{"formula": "trigonal Mg2Ba2Li2O5", "sg": "P-3m1, no. 164", "xc": "MACE-MPA-0 (machine-learned potential)", "energy of formation [eV per atom]": -2.3}
{"formula": "orthorhombic CuMg5O6", "sg": "Cmmm, no. 65", "xc": "MACE-MPA-0 (machine-learned potential)", "energy of formation [eV per atom]": -2.5}
{"formula": "monoclinic Sn3GeO4", "sg": "Cm, no. 8", "xc": "vdW-DF-cx", "remark": "doubtful: it includes the strain energy of another functional's geometry", "energy of formation [eV per atom]": -1.3}
{"formula": "SrPbRu2O6", "sg": "Imm2", "xc": "WC", "remark": "doubtful: it includes the strain energy of another functional's geometry", "energy of formation [eV per atom]": -1.4}
{"formula": "monoclinic CdSnGe2P4", "sg": "Cm, no. 8", "xc": "PET-OMat-S (machine-learned potential)", "energy of formation [eV per atom]": 0.2}
{"formula": "monoclinic Ba2TeO5", "sg": "C2/c, no. 15", "xc": "DFT-PBEsol", "energy of formation [eV per atom]": -2.1}
{"formula": "tetragonal RbBr2Cl", "sg": "P4/mmm, no. 123", "xc": "PET-MAD-S 1.6 (machine-learned potential)", "energy of formation [eV per atom]": -1.2}
{"formula": "trigonal SnZrSr2S6", "sg": "P-3m1, no. 164", "xc": "DFT-PBE", "energy of formation [eV per atom]": -1.3}
{"formula": "Li3VTe3S", "sg": "R3m", "xc": "SevenNet-l3i5 (machine-learned potential)", "energy of formation [eV per atom]": -0.8}
{"formula": "orthorhombic Zn6CdO7", "sg": "Imm2, no. 44", "xc": "DFT (LDA)", "remark": "doubtful: it includes the strain energy of another functional's geometry", "energy of formation [eV per atom]": -1.5}
{"formula": "trigonal W2VCN2", "sg": "P3m1, no. 156", "xc": "DFT-PBEsol", "energy of formation [eV per atom]": -0.6}
{"formula": "In2AlP3", "sg": "Cc", "xc": "r2SCAN+rVV10", "remark": "doubtful: it includes the strain energy of another functional's geometry", "energy of formation [eV per atom]": -0.5}
{"formula": "tetragonal In2AsSb", "sg": "P-4m2, no. 115", "xc": "DFT-PBE", "energy of formation [eV per atom]": -0.2}
{"formula": "trigonal Hf3Se2Te4", "sg": "P3m1, no. 156", "xc": "DFT (LDA)", "remark": "doubtful: it includes the strain energy of another functional's geometry", "energy of formation [eV per atom]": -1.0}
{"formula": "trigonal Cd2SeTe", "sg": "P3m1, no. 156", "xc": "RPBE", "energy of formation [eV per atom]": -0.5}
{"formula": "Li2SeO", "sg": "P63mc", "xc": "TPSS", "remark": "doubtful: it includes the strain energy of another functional's geometry", "energy of formation [eV per atom]": -1.0}
{"formula": "monoclinic NiIr2RuSi8", "sg": "Cm, no. 8", "xc": "PET-OMat-S (machine-learned potential)", "energy of formation [eV per atom]": -0.4}
{"formula": "CdPb2Te3", "sg": "C2", "xc": "AM05", "remark": "doubtful: it includes the strain energy of another functional's geometry", "energy of formation [eV per atom]": -0.3}
{"formula": "rhombohedral TcInAgCl6", "sg": "R3, no. 146", "xc": "rVV10", "energy of formation [eV per atom]": -0.9}
{"formula": "orthorhombic AlTaB4", "sg": "Pmmm, no. 47", "xc": "DFT-PBEsol", "remark": "doubtful: it includes the strain energy of another functional's geometry", "energy of formation [eV per atom]": -0.3}
{"formula": "cubic SnAg2Cd", "sg": "Fm-3m, no. 225", "xc": "SevenNet-l3i5 (machine-learned potential)", "energy of formation [eV per atom]": 0.0}
{"formula": "Sr2HfTiO6", "sg": "Pmm2", "xc": "DFT-r2SCAN", "energy of formation [eV per atom]": -3.6}
{"formula": "tetragonal TiZrBa2O6", "sg": "P4/mmm, no. 123", "xc": "DFT-PBEsol", "energy of formation [eV per atom]": -3.3}
{"formula": "rhombohedral AlInS3", "sg": "R-3, no. 148", "xc": "DFT-PBE", "remark": "doubtful: it includes the strain energy of another functional's geometry", "energy of formation [eV per atom]": -0.8}
{"formula": "triclinic W2CoTlO8", "sg": "P1, no. 1", "xc": "PBE+U", "energy of formation [eV per atom]": -1.8}
{"formula": "delta-VN", "xc": "DFT-PBEsol", "energy of formation [eV per atom]": -1.2, "experiment": "formation enthalpy = -217.3 kJ/mol (B1)"}
{"formula": "monoclinic In2Ag2Au3Si3", "sg": "Pm, no. 6", "xc": "WC", "remark": "doubtful: it includes the strain energy of another functional's geometry", "energy of formation [eV per atom]": 0.1}
{"formula": "Pb2BiTaO6", "sg": "P4/mmm", "xc": "vdW-DF-C09", "remark": "doubtful: it includes the strain energy of another functional's geometry", "energy of formation [eV per atom]": -1.7}
{"formula": "tetragonal NbTiO4", "sg": "I-4m2, no. 119", "xc": "DFT-PBE", "energy of formation [eV per atom]": -2.8}
{"formula": "rhombohedral V2CdB2O7", "sg": "R-3c, no. 167", "xc": "PBE+U", "energy of formation [eV per atom]": -2.4}
{"formula": "orthorhombic CuLi2P", "sg": "Cmcm, no. 63", "xc": "PET-OMat-S (machine-learned potential)", "energy of formation [eV per atom]": -0.5}
{"formula": "orthorhombic Al2Ga2PAs3", "sg": "Amm2, no. 38", "xc": "DFT-PBEsol", "energy of formation [eV per atom]": -0.4}